First-principles data

[DFT (PBE)] Hg2PbS2Se in I-4m2, no. 119: mean electron mass = 0.30 m_e
[DFT (PBEsol)] ordered Mg0.75Hg0.25Se in Pm, no. 6: density = 4.562 g/cm³, mean distance to the nearest neighbour = 2.579 Å, lattice constant a = 6.880 Å, lattice constant b = 4.261 Å, lattice constant c = 7.320 Å, β of the conventional cell = 90.00 °
[DFT (r2SCAN)] WSiO4 in Pnc2: energy of formation = -2.22 eV/atom
[DFT (PBE)] CoNi3Si4 in R3, -1.5% biaxial strain in the (0001) plane: density of states within about 0.2 eV of the Fermi level = 0.302 states/eV per atom, energy relative to the unstrained cell = 5.173 meV/atom, mean in-plane stress, positive in tension = -4.877 GPa